First-principles data

The reaction Ru(tmm)(CO)3 → RuC7H6O3* (in which its C bonds to the surface's O; Ru(tmm)(CO)3 = tricarbonyl(trimethylenemethane)ruthenium) on bare amorphous HfO2 surface (1.19 nm² of surface per supercell) was studied in rev-vdW-DF2//r²SCAN+rVV10 (remark: r2SCAN+rVV10 missed its lab check on barriers; one patch of a glass that a learned potential made), where its ΔETS (vs. separated reactants) equals -0.61 eV.
The reaction O-H* + SiH2I2 → O-SiH2I* + HI at a full inhibitor layer of (dimethylamino)trimethylsilane (bound by SiMe3(NMe2) + H* → SiC3H9* + C2H7N; 2.8 per nm²) on a-SiO2 slab with 4.1 surface OH per nm² (1.45 nm² of surface per supercell) was studied in ωB97M-V//r²SCAN+rVV10 (remark: not checked against measurements; one patch of a glass that a learned potential made; the slab has a lower form), where its ΔETS (vs. separated reactants) equals 0.95 eV, its activation barrier from the adsorbed state equals 1.46 eV, its shift of the transition-state energy by the inhibitor, inhibited less uninhibited surface, each at its best site equals 0.72 eV, its reaction energy to the adsorbed products, relative to the separated reactants equals -0.55 eV and its reaction energy including product desorption, relative to the separated reactants equals -0.29 eV.
Within optB88-vdW//r²SCAN+rVV10, the reaction Al(iBu)3 → C12H26Al* + H* (by C-H scission; Al(iBu)3 = triisobutylaluminium) at a full inhibitor layer of butanethiol (bound by BuSH → C4H9S* + ½ H2; 5.7 per nm²), less one molecule per cell, on bare Ru(0001) surface (1.57 nm² of surface per supercell) (remark: not checked against measurements; an unconfirmed saddle) is found to have a ΔETS (vs. separated reactants) of -0.06 eV, an activation barrier from the adsorbed state of 1.10 eV and a shift of the transition-state energy by the inhibitor, inhibited less uninhibited surface, each at its best site of 2.00 eV.
Within optB88-vdW//r²SCAN+rVV10, the reaction Ru(cymene)(chd) → Ru(chd)* + cymene* (Ru(cymene)(chd) = (1,3-cyclohexadiene)(p-cymene)ruthenium) at a full inhibitor layer of acetylacetone (enol) (bound by Hacac → C5H7O2* + ½ H2; 3.4 per nm²), less one molecule per cell, on bare TiN(100) (1.78 nm² cell) (remark: not checked against measurements; from a constrained structure, not a true saddle) is found to have a ΔETS (vs. separated reactants) of 4.37 eV and a shift of the transition-state energy by the inhibitor, inhibited less uninhibited surface, each at its best site of 4.75 eV.
Within optB88-vdW//r²SCAN+rVV10, the reaction Ru(PhEt)(Et-chd) → Ru(Et-chd)* + PhEt* (Ru(PhEt)(Et-chd) = (1-ethyl-1,4-cyclohexadiene)(ethylbenzene)ruthenium) at a full inhibitor layer of 3-hexyne (bound by hexyne → C6H9* + ½ H2; 2.7 per nm²), less one molecule per cell, on bare Cu(111) (1.48 nm² cell) (remark: not checked against measurements; from a constrained structure, not a true saddle; the inhibitors move aside, over an unknown barrier) is found to have a ΔETS (vs. separated reactants) of -0.18 eV, an activation barrier from the adsorbed state of 1.10 eV and a shift of the transition-state energy by the inhibitor, inhibited less uninhibited surface, each at its best site of 0.15 eV.
The reaction [C4H9S]* + WOCl4 → Cl* + [C4H9S]WOCl3 at a full inhibitor layer of butanethiol (bound by BuSH → C4H9S* + ½ H2; 6.1 per nm²), less one molecule per cell, on bare W(110) (1.48 nm² cell) was studied in r²SCAN+rVV10 (remark: not checked against measurements; from a constrained structure, not a true saddle; the reference layer relaxed to a lower form; the top may be a constrained point on the way into the layer), where its ΔETS (vs. separated reactants) equals -1.10 eV.
Within r²SCAN+rVV10, the reaction Ru(tmm)(CO)3 → Ru(tmm)(CO)2* + CO* (Ru(tmm)(CO)3 = tricarbonyl(trimethylenemethane)ruthenium) at a full inhibitor layer of (dimethylamino)trimethylsilane (bound by SiMe3(NMe2) → SiC4H12N* + CH3*; 1.1 per nm²) on bare W-terminated WC(0001) (0.88 nm² of surface per supercell) (remark: not checked against measurements) is found to have a ΔETS (vs. separated reactants) of -3.41 eV, an activation barrier from the adsorbed state of 0.17 eV, a shift of the transition-state energy by the inhibitor, inhibited less uninhibited surface, each at its best site of 2.51 eV and a reaction energy to the adsorbed products, relative to the separated reactants of -3.82 eV.
Within optB88-vdW//r²SCAN+rVV10, the reaction [C2H5O]* + HfCl4 → Cl* + [C2H5O]HfCl3 at a full inhibitor layer of ethanol (bound by EtOH → C2H5O* + ½ H2; 7.8 per nm²) on bare cubic TaN(100), distorted (1.54 nm² cell) (remark: not checked against measurements; a structure isn't fully relaxed; from a constrained structure, not a true saddle; its electronic state is in doubt; the ideal slab's distortion is peculiar to this cell) is found to have a ΔETS (vs. separated reactants) of 4.36 eV and an activation barrier from the adsorbed state of 4.84 eV.
The reaction RuCp2 → Ru(C5H5)* + C5H5* (RuCp2 = bis(cyclopentadienyl)ruthenium) on bare Ir(111) surface (1.02 nm² of surface per supercell) was studied in rev-vdW-DF2//r²SCAN+rVV10 (remark: r2SCAN+rVV10 missed its lab check on barriers; from a constrained structure, not a true saddle), where its ΔETS (vs. separated reactants) equals -0.43 eV.
Within HSE06-D3(BJ)//r²SCAN+rVV10, the reaction Ru(acac)2(CO)2 → RuC12H14O6* (in which the surface's O-H bond parts; Ru(acac)2(CO)2 = bis(acetylacetonato)dicarbonylruthenium) on OH-terminated wz-CoO(0001), 5.7 bridge-bonded OH per nm², a model for cobalt's native oxide (1.40 nm² of surface per supercell) (remark: r2SCAN+rVV10 missed its lab check on barriers) is found to have a ΔETS (vs. separated reactants) of 0.00 eV.
The reaction N-H* + Hf(NMe2)4 → N-Hf(NMe2)3* + HNMe2 (Hf(NMe2)4 = tetrakis(dimethylamido)hafnium) at a full inhibitor layer of benzoic acid (bound by PhCOOH + NH2* → C7H5O2* + NH3; 4.3 per nm²) on amorphous Si3N4 with 4.3×10¹⁴ cm⁻² NH2 and 4.3×10¹⁴ cm⁻² NH (1.16 nm² of surface per supercell) was studied in optB88-vdW//r²SCAN+rVV10 (remark: not checked against measurements; from a constrained structure, not a true saddle; its edge-sharing tetrahedra may be unusually reactive; one patch of a glass that a learned potential made; the slab has a lower form), where its ΔETS (vs. separated reactants) equals 7.39 eV, its activation barrier from the adsorbed state equals 8.40 eV and its shift of the transition-state energy by the inhibitor, inhibited less uninhibited surface, each at its best site equals 8.33 eV.
Within rev-vdW-DF2//r²SCAN+rVV10, the reaction MoF6 → MoF5* + F* at a full inhibitor layer of acetic acid (bound by AcOH → C2H3O* + O* + ½ H2; 3.9 per nm²) on bare Mo(110) surface (1.54 nm² of surface per supercell) (remark: not checked against measurements; from a constrained structure, not a true saddle) is found to have a ΔETS (vs. separated reactants) of -0.70 eV and a shift of the transition-state energy by the inhibitor, inhibited less uninhibited surface, each at its best site of 1.85 eV.